First-principles data

RuNb3 (space group Cmcm) | r2SCAN | shortest Nb–Ru distance 2.78 angstrom | distance between nearest niobium atoms 2.79 angstrom
BaLaB2O6 (space group R-3) | r2SCAN | shortest B–O distance 1.37 angstrom | shortest La–O distance 2.42 angstrom | shortest Ba–O distance 2.72 angstrom
Mn7(HPO4)4(PO4)2 (space group P-1) | r²SCAN+U | shortest H–O distance 1.01 angstrom | shortest P–O distance 1.52 angstrom | shortest Mn–O distance 2.10 angstrom
FeMnNbTi (space group F-43m) | r2SCAN | shortest Nb–Mn distance 2.60 angstrom | shortest Ti–Fe distance 2.60 angstrom | shortest Ti–Mn distance 2.60 angstrom
ZnCeTlTe3 (space group Cmcm) | r²SCAN+rVV10 | shortest Zn–Te distance 2.65 angstrom | shortest Ce–Te distance 3.17 angstrom | shortest Tl–Te distance 3.48 angstrom
CuPd3Sr2As4 (space group P-4m2) | r2SCAN | shortest Pd–As distance 2.52 angstrom | shortest Cu–As distance 2.57 angstrom | shortest Sr–As distance 3.34 angstrom
Zn17MnHf (space group R3m) | r2SCAN | distance between nearest zinc atoms 2.45 angstrom | shortest Mn–Zn distance 2.80 angstrom | shortest Hf–Zn distance 3.01 angstrom
GaBi2CaO6 (space group R3) | r2SCAN | shortest Ga–O distance 1.97 angstrom | shortest Ca–O distance 2.26 angstrom | shortest Bi–O distance 2.27 angstrom